Simulation summary

PBE0-D3(BJ)/SMD//B3LYP-D4 gives the aqueous oxidation of the Si-C bond in Si(OH)F2-CH2SiH3, a cluster model of SiC or SiCO, by H2O2 (3 additional explicit water molecules, 1 M etchant, stepwise oxidation) (remark: this method missed its lab check; in ωB97M-V/SMD it lies below a neighboring minimum, so is no barrier from that side) a Gibbs energy of the first transition state relative to the separated reactants (Si-O forms and H transfer, 25 °C) of 52.4 kJ/mol.
ωB97M-V/SMD//B3LYP-D4 predicts that the aqueous H2O2 etch step on an oxidized Ti nitride surface (cluster Ti(OH)3-NH2, Ti-N bond broken, O-O bond kept) (3 additional explicit waters, etchant concentration 1 mol/L, via initial coordination of the entering group to the metal) (remark: this method missed its lab check; no saddle was found, so a constrained structure stands in for it; includes the metal's uptake of water; the metal may hold too few waters) has a Gibbs energy of the first transition state relative to the separated reactants (Ti-O forms, 25 °C) of 0.5 kJ/mol.
ωB97M-V/C-PCM//B3LYP-D4 gives H3PO4-mediated Si–O bond hydrolysis in Si(OSiH3)(OH)2–OH (SiO2 cluster model) in water (extra explicit waters: 3, etchant: 1 M, mechanism: associative) (remark: this method missed its lab check; in ωB97M-V/SMD it lies below a neighboring minimum, so is no barrier from that side) a Gibbs energy of the first transition state relative to the separated reactants (Si-O forms and H transfer, 25 °C) of 67.4 kJ/mol and a Gibbs energy of the second transition state relative to the separated reactants (Si-O breaks and 2 H transfers, 25 °C) of 85.9 kJ/mol.
ωB97M-V/SMD//B3LYP-D4 predicts that aqueous Ge-Si scission with F⁻ as the etching species (Ge(SiH3)(OH)F-SiH3 cluster for SiGe) (extra explicit waters: 3, etchant: 1 M, mechanism: associative) (remark: this method missed its lab check; no saddle was found, so a constrained structure stands in for it) has a Gibbs energy of the first transition state relative to the separated reactants (Ge-F forms, 25 °C) of 39.9 kJ/mol.
LC-ωPBE-D3(BJ)/SMD//B3LYP-D4 gives the reaction of water with Si(SiH3)3-Br (a cluster model for silicon previously etched with a halogen) that breaks the Si-Br bond in aqueous solution (6 additional explicit water molecules, pure water, associative mechanism) (remark: this method missed its lab check; no saddle was found, so a constrained structure stands in for it) a Gibbs energy of the first transition state relative to the separated reactants (Si-O forms, 25 °C) of 26.7 kJ/mol.
ωB97M-V/C-PCM//B3LYP-D4 predicts that the H3PO4-mediated cleavage of the Si–N bond in the Si-rich SiN_x cluster Si(SiH3)2(NH2)–NHSiH3 in aqueous solution (extra explicit waters: 3, etchant: 1 M, mechanism: associative) (remark: this method missed its lab check; no saddle was found, so a constrained structure stands in for it) has a Gibbs energy of the first transition state relative to the separated reactants (Si-O forms, 25 °C) of 27.7 kJ/mol and a Gibbs energy of the third transition state relative to the separated reactants (Si-N breaks, 25 °C) of -6.8 kJ/mol.
r2SCAN-D4/SMD//B3LYP-D4 gives the aqueous In(OH)2(H2O)-AsH2 + OH⁻ reaction (In–As cleavage, InAs cluster model) (2 more waters included explicitly, 1 mol dm⁻³ etchant, proceeds by hydrolysis) (remark: this method missed its lab check; no saddle was found, so a constrained structure stands in for it; includes the metal's uptake of water; the metal may hold too few waters) a Gibbs energy of the first transition state relative to the separated reactants (In-O forms and In-As breaks, 25 °C) of 56.9 kJ/mol.
ωB97M-V/SMD//B3LYP-D4 gives the aqueous cleavage of the Si-H bond of Si(OH)-H on an edge of a ten-atom cage cut from silicon and capped with H, as on a (100) face (a cluster model of silicon) by F⁻ with NH4⁺ (3 further explicit waters, etchant at 1 mol/L, its parts already together, associative path) (remark: this method missed its lab check; the vibrations don't confirm a saddle) a Gibbs energy of the first transition state relative to the separated reactants (Si-F forms, 25 °C) of 38.5 kJ/mol.
ωB97M-V/SMD//B3LYP-D4 gives the oxidation reaction between H2O2(aq) and the silicon-carbon bond of Si(OH)2F-CH3 (cluster representation of a low-permittivity organosilicate) (3 additional explicit water molecules, 1 M etchant, stepwise oxidation) (remark: this method missed its lab check; in ωB97M-V/SMD it lies below a neighboring minimum, so is no barrier from that side) a Gibbs energy of the first transition state relative to the separated reactants (Si-O forms and H transfer, 25 °C) of 62.8 kJ/mol.
LC-ωPBE-D3(BJ)/SMD//B3LYP-D4 predicts that the aqueous cleavage of the Zr-O bond of Zr(OH)3-OZr(OH)3 (a cluster model of ZrO2) by H3PO4 (no further explicit waters, etchant at 1 mol/L, a path on which the metal first binds the new group) (remark: this method missed its lab check; in ωB97M-V/SMD it lies below a neighboring minimum, so is no barrier from that side; includes the metal's uptake of water; the metal may hold too few waters; forms with a further bridge, which can be much lower, were left out) has a Gibbs energy of the first transition state relative to the separated reactants (Zr-O forms, 25 °C) of -29.2 kJ/mol and a Gibbs energy of the second transition state relative to the separated reactants (H transfer, 25 °C) of -35.9 kJ/mol.
ωB97M-V/SMD//B3LYP-D4 predicts that HF2⁻-induced rupture of the Si–Si bond in the model silicon cluster SiH3-SiH3 in water (+1 explicit H2O, [etchant] = 1 M, associative route) (remark: this method missed its lab check; in ωB97M-V/SMD it lies below a neighboring minimum, so is no barrier from that side; the vibrations don't confirm a saddle; with so few waters the separated reactants lie too high, so the etchant seems too reactive) has a Gibbs energy of the first transition state relative to the separated reactants (Si-F forms, 25 °C) of 60.7 kJ/mol.
ωB97M-V/SMD//B3LYP-D4 gives the aqueous oxidation of the Si-Si bond of Si(OSiH3)(SiH3)(OH)-SiH3 (a cluster model of silicon with oxygen) by peracetic acid (3 additional explicit water molecules, 1 M etchant, stepwise oxidation) (remark: this method missed its lab check; no saddle was found, so a constrained structure stands in for it) a Gibbs energy of the first transition state relative to the separated reactants (Si-O forms, 25 °C) of 69.8 kJ/mol.